CH3CH2I on acac-precovered Mo(110) (2.3 acac/nm²), 1.75 nm² cell, acac: acetylacetonate | RPBE//rev-vdW-DF2 (remark: the same calculation in rev-vdW-DF2 missed its lab check on clean surfaces; the layer has a lower arrangement that the search missed; the clean surface's cell may differ in width) | adsorption energy difference from the bare surface (positive if weaker) 0.91 eV
SiH3SiH2 adsorbed on Si-terminated CoSi2(111) precovered with 2.7 Me-amd per nm², 1.49 nm² cell, Me-amd: N,N'-dimethylacetamidinate | optB88-vdW//rev-vdW-DF2 (remark: the same calculation in rev-vdW-DF2 missed its lab check on clean surfaces; the layer rearranges into a higher form than its reference, and a lower one may exist; a bond is so stretched that an adsorbate may be little more than its pieces; the layer has a lower arrangement that the search missed; the clean surface was searched harder than the layer; the clean surface's cell may differ in width) | adsorption energy difference from the bare surface (positive if weaker) 0.35 eV
COOH on the methylcyclopentadienyl-modified Ru(0001) slab (initial MeCp surface density 1.9 per nm²), slab area 1.59 × 10⁻¹⁴ cm² per cell | rev-vdW-DF2 (remark: this method missed its lab check on clean surfaces; the clean surface's cell may differ in width) | adsorption energy difference from the bare surface (positive if weaker) -0.16 eV
Rh(cod)Cp adsorbed on Rh(111) precovered with 7.6 O per nm², 1.57 nm² cell, cod: 1,5-cyclooctadiene | optB88-vdW//rev-vdW-DF2 (remark: the same calculation in rev-vdW-DF2 missed its lab check on clean surfaces; the layer has a lower arrangement that the search missed; the search may have missed a lower arrangement of the layer) | adsorption energy difference from the bare surface (positive if weaker) -0.09 eV